Simulation summary

r²SCAN predicts that Cu2SiSe2S [Cmc21, No. 36] has a lattice thermal conductivity in its best direction at 300 K by the Boltzmann equation in r2SCAN of 4.67 W/(m K).
HSE gives HgSiSb2 [I-42d, No. 122] (remark: without spin-orbit coupling) a computed band gap of 0.10 eV.
Meep, on r²SCAN with the gap of HSE06 gives cobaltite (CoAsS) a wire-grid extinction ratio at 248 nm of 35.9 dB and a wire-grid transmittance at 248 nm of 46 %.
r²SCAN gives LuP3O9 [Cc, No. 9] a density of 3.69 g/cm³, an energy above competing phases of 11 meV/atom and a cohesive energy of 5.79 eV/atom.
r²SCANh predicts that Ca2AlTaO6 [P21/c] has an energy of formation of -3.38 eV/atom.
r²SCAN gives AlRhO3 [P63/mmc] a computed band gap of 2.23 eV.
r²SCAN gives Rb2NiF6 [Fm-3m] a lattice thermal conductivity in its best direction at 300 K by the Boltzmann equation in r2SCAN of 1.40 W/(m K).
r²SCAN gives the (201) surface plane of SrPd4P2 [P42/mnm, No. 136] a surface energy of 1.06 J/m2.